r2SCAN+rVV10 gives an α-In$_2$Se$_3$-type monolayer of AlInSe$_2$Te with Se-Al-Te-In-Se stacking from the bottom (polar form: 4-fold metal down, uniform switching, fixed cell, starting 4-fold down and 6-fold up, s = path length over all atoms) (remark: not checked against measurements) a z$_X$,mid − (z$_{M1}$ + z$_{M2}$)/2 at s = 2.68 Å of -0.13 angstrom, a z$_X$,mid − (z$_{M1}$ + z$_{M2}$)/2 at s = 3.1 Å of -0.23 angstrom, a z$_X$,mid − (z$_{M1}$ + z$_{M2}$)/2 at s = 3.51 Å of -0.32 angstrom, a z$_X$,mid − (z$_{M1}$ + z$_{M2}$)/2 at s = 3.89 Å of -0.40 angstrom, a z$_X$,mid − (z$_{M1}$ + z$_{M2}$)/2 at s = 4.28 Å of -0.46 angstrom and a z$_X$,mid − (z$_{M1}$ + z$_{M2}$)/2 at s = 4.66 Å of -0.50 angstrom.